CHNH₂* → CNH₂* + H* on the Al-terminated NiAl(100) surface by harmonic transition-state theory on RPBE//rev-vdW-DF2 → log10(k_1/s⁻¹), forward step, T = 200 °C 1.7, log10(k_1/s⁻¹), forward step, T = 300 °C 3.9, log10(k_1/s⁻¹), forward step, T = 400 °C 5.4, log10(k_rev/s⁻¹) at 300 °C, per site at unit coverages 8.5
bare monoclinic ZrO₂(1̄11) substrate, ordered monolayer of the thiol C11H25NS (R-SH → RS* + H*, R = 11-aminoundecyl, H* on a surface anion), molecules packed at 2.25 per nm², 1 to a cell by r²SCAN+rVV10 on rev-vdW-DF2 geometries (remark: not checked against measurements) → reaction energy per molecule relative to the uncoated surface and gas-phase molecules (negative = favorable) -2.61 eV
a single Au adatom on Ag(110) by PBEsol (remark: the same calculation in r2SCAN+rVV10 missed its lab check on metal adatoms) → adatom adsorption energy, E_ads = E(slab+atom) − E(slab) − E(atom) -3.587 eV
GaN [P6₃mc], Ga primary knock-on atom (PKA), wurtzite, coordinated by 4 N, 192-atom supercell at 0 K, recoil direction about 3° from [0001̄] and 69° from the direction to a bonded neighbor, impact parameter 0.2 Å with the N atom 3.2 Å ahead, single trajectory at a recoil energy of 51.4 eV by r²SCAN molecular dynamics → ΔE_pot at 650.73 fs (relative to the pristine crystal) 17.06 eV
Y–O bond cleavage in Y(OH)F(H₂O)-OY(OH)₂(H₂O) (a cluster model of Y₂O₃) by HF₂⁻ in aqueous solution, plus 3 explicit H2O, etchant conc. 1 M, route beginning with attachment of the incoming group to the metal by B3LYP-D4/C-PCM (remark: this method missed its lab check; the metal has fewer neighbors than in many solids, so may react far more easily than its film; the metal may hold too few waters; ωB97M-V's barriers on metals are below measured ones; forms with a further bridge, which can be much lower, were left out) → Gibbs free energy rise ΔG (25 °C, between the two barrier-defining points of ωB97M-V) 48.5 kJ/mol
bare Re(0001) surface, reaction CoCp(CO)2 → Co(C5H5)(CO)* + CO* (dissociative adsorption), A = 1.05 nm² per surface cell by r²SCAN+rVV10 → change in zero-point energy on adsorption, before reaction -0.03 eV, change in the product's energy relative to the separated reactants on including ZPE -0.05 eV
Si-H bond breaking by aqueous HF₂⁻ etchant on silicon (SiH(SiH₃)F-H cluster model), associative pathway, 3 additional explicit waters, etchant concentration 1 mol/L by r²SCAN-D4/SMD//B3LYP-D4 (remark: this method missed its lab check; the change with temperature is unreliable) → log10 k (Eyring, per bond, k in s⁻¹, 80 °C, 1 M etchant) 5.8
Si dangling bond with N_3 back-bonding and an added S, near the Si₃N₄/GaN interface on the polar faces, 1.0 Å deep in a-Si₃N₄ on N-face GaN (0001̄), interface 2 by HISS (remark: one site in one model; the site was built around H, so may be tight; a lower structure may be missing; the passivant also bonds to other atoms; its rebonding leaves an atom further out short of a bond; not checked against measurements) → binding energy E_b referenced to an isolated S atom, positive for a bound state, with the defect charge unchanged at +1 2.76 eV, binding energy with respect to free atomic sulfur (positive if favorable) for a Fermi level at the GaN valence band edge 2.76 eV, S binding energy relative to the gas-phase atom (positive when bound, E_F midway between the VBM and CBM of GaN) 2.76 eV
polar orthorhombic (Pca21) HfO2 with Si on 3.12% of the cation sites and Sn on 3.12% of the cation sites, stress-free, one quasi-random Hf30SiSnO64 cell, uniform polarization reversal with the polar and spacer layers swapping roles by HSE06 on r²SCAN+rVV10 geometries (remark: another path to the same state is lower) → computed bandgap energy (at the transition state) 6.2 eV
α-quartz SiO2 [P3221], Hf on Si's site next to S on O's site, charge 0, atom: S with 1 Si at 2.05 Å and 1 Hf at 2.37 Å, part of the defect by PBEsol ΔSCF on r²SCAN geometries (remark: such values missed their lab check, which had only other elements) → S 2p XPS chemical shift vs. S on the O site (q = 0) -0.46 eV
single oxygen vacancy with an added NH unit near the amorphous SiO₂/amorphous InGaZnO₄ heterointerface, depth in a-InGaZnO₄ = 0.7 Å, relative to interface 2 by HSE06 (remark: one site in one model) → total spin magnetization in charge state 0 0.00 Bohr magnetons
gas-phase reaction Si(CH₃)(OCH₃)₃ + CH₃OH → Si(OCH₃)₄ + CH₄ by PW6B95-D3(BJ)//ωB97X-D3(BJ) → ΔH_r(T = 298 K) -117.8 kJ/mol
gas-phase ion-pair formation e⁻ + YCl2(NMe2) → YCl(NMe2)⁺ + Cl⁻ + e⁻ by PBE0-D3(BJ)//ωB97X-D3(BJ) (remark: not checked against measurements) → thermochemical threshold at 0 K 7.54 eV
Mo diffusion along the (21-31) twin boundary in hcp Ru by r2SCAN (remark: this method missed its lab check) → segregation energy, E_seg, with respect to the most stable bulk site in Ru (negative for attraction) -0.32 eV
unsupported 6-cation-layer HfO₂ (100) slab cleaved from the cubic Fm-3m phase, 2 H₂O(ads) per side per cell, cell area 25 Å² by r²SCAN+rVV10 (remark: not checked against measurements; the film left that phase as it relaxed, and what it became depends on the search; sensitive to the arrangement of H) → ⟨d_bond⟩ in cation layer 1 from the higher-E_vac face 2.124 angstrom, ⟨d_bond⟩ in cation layer 2 from the higher-E_vac face 2.125 angstrom, ⟨d_bond⟩ in cation layer 3 from the higher-E_vac face 2.132 angstrom, ⟨d_bond⟩ in cation layer 4 from the higher-E_vac face 2.131 angstrom, ⟨d_bond⟩ in cation layer 5 from the higher-E_vac face 2.130 angstrom, ⟨d_bond⟩ in cation layer 6 from the higher-E_vac face 2.127 angstrom
Si₀.₅Ge₀.₅(100) fully covered by OH–Si–Ge–H dimers, with the adsorbates on alternating sides of the row, etch step (*Ge)2(*GeH)Si(OH) + H2O(g) → (*Ge)2Si(OH)2 + *GeH2 (H2O breaking the Si-Ge dimer bond), site: Si, initial bonds: O 1.66 Å, Ge 2.39 Å, Ge 2.39 Å, Ge 2.46 Å, bond broken: 2.46 Å, cell area: 1.22 nm² by transition-state theory on HSE06-D3(BJ)//r²SCAN+rVV10 with a ωB97M-V cluster correction (remark: r2SCAN+rVV10 missed its lab check on barriers; one random arrangement of the alloy) → common logarithm of the rate in s⁻¹ per empty site for crossing the barrier from the gas at 1 Torr and 25 °C -11.8, common logarithm of the rate in s⁻¹ per empty site for crossing the barrier from the gas at 1 Torr and 250 °C -5.8, common logarithm of the rate in s⁻¹ per empty site for crossing the barrier from the gas at 1 Torr and 600 °C -2.5, log₁₀ of the surface reaction rate constant k (s⁻¹) from the adsorbed state at 25 °C -9.2, log₁₀ of the surface reaction rate constant k (s⁻¹) from the adsorbed state at 250 °C 0.1, log₁₀ of the surface reaction rate constant k (s⁻¹) from the adsorbed state at 600 °C 5.1
surface step CH₃CH₂OH* + Br* → CH₃CH₂O* + HBr* on an Mo(110) slab carrying 5.3 preadsorbed Br atoms per nm², in-plane cell area 1.12 nm² by RPBE//rev-vdW-DF2 (remark: not checked against measurements; the layer rearranges into a higher form than its reference, and a lower one may exist) → reaction energy relative to isolated adsorbed species, without coadsorbate interactions 1.15 eV
GaAs [F-43m], interstitial O at the As core of the 90° Shockley partial, Burgers vector 1/6⟨112⟩, line along ⟨110⟩, glide plane (111), core structure: glide set, with the double-period reconstruction, one defect per 16.0 Å of line by r2SCAN → O nearest-neighbour distance at the dislocation core (q = 0) 1.75 angstrom, Loewdin partial charge of the oxygen atom at the dislocation core, for overall defect charge 0 -0.71 e, distance of the lowest-energy site from the dislocation core centre, charge state 0 2.8 angstrom, percentage excess in Voronoi volume, in the pristine core, at its preferred site in charge state 0 3.0 %
amorphous indium gallium zinc oxide with an atomic ratio of In:Ga:Zn = 1:2:1, Ga atom (bonded to 5 O; 3.72 Å from the defect) at an O vacancy holding one H (charge -1; as H on metal; the missing O was bonded to 1 In and 2 Zn; nearest metals Zn at 1.7 Å, Zn at 1.9 Å, In at 2.3 Å, Ga at 3.3 Å and Ga at 3.7 Å) by HSE06 on r²SCAN geometries (remark: such values missed their lab check; a learned potential made the glass; metals trap two of the electrons, and in HSE06 such forms are almost never as stable as charge +1) → NQCC C_Q for Ga-71 10.8 MHz
bare Cu(111), Al atom (bonded to C, and to 3 Cu of the surface) of intact adsorbed AlMe, coverage 1.14 per nm² by r²SCAN on r²SCAN+rVV10 geometries → Bader charge on Al in the ground state 1.75 e, final-state partial charge on Al from Bader analysis, including the charge of the core hole 0.73 e, ΔN_Bader of the adsorbate (core-hole state minus ground state, overestimates charge transfer) 1.84
ordered Mg₀.₇₅Cd₀.₂₅Te [P4̄3m], erbium replacing magnesium, alloy with an ordered atomic arrangement by HSE06 (remark: this method missed its lab check) → lowest stable charge state -1 e
SiO₂ on the polar planes of SiC (4H polytype), Si atom (bonded to 3 O at 1.64 to 1.66 Å and 1 Si at 2.59 Å; 1.9 Å from the defect's centre; 2.1 Å into the amorphous SiO2 from the interface at the Si face (0001) of 4H-SiC) at an O vacancy with added F (charge -1; 0.8 Å into the amorphous SiO2 from the interface at the Si face (0001) of 4H-SiC) in a stack by HSE06 ΔSCF (remark: atoms' shifts narrowly missed their lab check; one small model of the interface; the passivant doesn't stay bonded at the defect; the frozen core made Si's shifts 12% too large in test molecules) → Si 2p binding energy shift with respect to the same atom without the defect -1.32 eV
reaction Rh(CH2CHCHCH2)(Cp)* → Rh(CH2CHCCH2)(Cp)* + H* on Rh(111) by optB88-vdW//rev-vdW-DF2 (remark: the same calculation in rev-vdW-DF2 missed its lab check; an adsorbate's ring lies on the surface, and has nearly left its metal) → activation energy from the adsorbed reactant 0.76 eV
Mo₃Si [Pm3̄n], randomly located nitrogen interstitial defects (N_i), c = 6.2/100 per lattice site by PBEsol → density of states at the Fermi level 0.51 states/(eV atom)
wurtzite CdS [P6₃mc], bismuth replacing sulfur, atoms exchanged with reservoirs of the pure elements by HSE06 (remark: not checked against measurements) → formation energy ΔE_f with the Fermi level at the center of the bandgap 3.47 eV, most stable charge state with the Fermi level at midgap 0.00 e, formation energy in the +3 charge state with the Fermi level at the valence band maximum 1.33 eV, formation energy in the +1 charge state with the Fermi level at the valence band maximum 2.56 eV, formation energy in the 0 charge state with the Fermi level at the valence band maximum 3.47 eV, formation energy in the -1 charge state with the Fermi level at the valence band maximum 4.92 eV
the reaction CCO* → CO* + C* on Ir(100) by r²SCAN+rVV10//rev-vdW-DF2 (remark: not checked against measurements) → reaction energy relative to isolated adsorbed species, without coadsorbate interactions -1.12 eV
single Ag_Si substitution in the top atomic plane of the Si-terminated (021) surface of C49-TiSi₂, axes a < c < b by rev-vdW-DF2 (remark: this method missed its lab check on pure metals; the real surface would probably be partly covered by its own adatoms) → substitution energy of Ag for Si relative to bulk Ag and bulk Si 0.51 eV, ΔE_seg (this site minus the equivalent site at 5.4 Å depth) -1.14 eV
water-induced Ti–O bond scission in aqueous Ti(OH)₃-OTi(OH)₃ (a molecular model of TiO₂), neat H₂O, hydrolytic route, 6 added explicit H₂O by PBE0-D3(BJ)/SMD//B3LYP-D4 (remark: this method missed its lab check; includes the metal's uptake of water; the metal may hold too few waters; forms with a further bridge, which can be much lower, were left out) → relative Gibbs energy of the pre-reactive complex (25 °C, separated reactants as zero) 7.8 kJ/mol, ΔG‡ (Ti–O cleavage, 25 °C, vs. separated reactants) 42.2 kJ/mol, G_rel of the product complex (25 °C, reference: infinitely separated reactants) 39.5 kJ/mol
amorphous indium gallium zinc oxide with an atomic ratio of In:Ga:Zn = 1:3:6, Zn atom (bonded to 4 O at 1.92 to 2.08 Å), defect-free, melt-quenched sample 6 by HSE06 on r²SCAN geometries (remark: such values missed their lab check; a learned potential made the glass) → ⁶⁷Zn C_Q -25.5 MHz
InGaZnO₄ quenched into the amorphous state at 3 K ps⁻¹, O atom (bonded to 2 In and 2 Zn; 3.08 Å from the defect) at an O vacancy with one H 3.4 Å away (charge -1; as H on metal; the missing O was bonded to 2 Ga and 2 Zn; the metals nearest to the vacant site are Zn at 1.3 Å, Zn at 1.6 Å, Ga at 2.3 Å, In at 2.8 Å and Ga at 3.2 Å) by HSE06 on r²SCAN geometries (remark: such values missed their lab check; a learned potential made the glass; it may ionize in a larger cell; metals trap two of the electrons, and in HSE06 such forms are almost never as stable as charge +1; the sign means little, as η is near 1) → NQCC C_Q for ¹⁷O -2.75 MHz
bare (0001)-oriented β-Si₃N₄ surface, surface Si atom (bonded to 3 N, and to O of the adsorbate; 0.3 Å below the adsorbate-free surface's top heavy atom; Si-N 1.70 to 1.76 Å, Si-adsorbate O 1.77 Å) beside intact adsorbed CO2, 0.67 nm⁻² coverage by PBEsol ΔSCF on r²SCAN+rVV10 geometries (remark: its lab check passed, but had no case like this; the surface is metastable, as it has a lower form) → BE(Si 2p3/2) relative to E_vac of the surface prior to adsorption (single-line experimental calibration) 108.44 eV, XPS chemical shift of Si 2p3/2 from the substrate component 1.71 eV
bare Pt(111) surface, Co atom (in C12H9Co2O6; bonded to 4 C; one of 2 alike) of reacted dicobalt hexacarbonyl tert-butylacetylene (split into C12H9Co2O6 (on Pt) and H (on Pt)), 0.94 nm⁻² coverage by PBEsol ΔSCF on r²SCAN+rVV10 geometries (remark: its lab check passed, but had no case like this; its calibration, in a metal, may not carry over; other products may be lower; less sure for a transition metal in a compound) → Co 2p3/2 core-level binding energy relative to E_F (calibrated against one experimental peak) 779.15 eV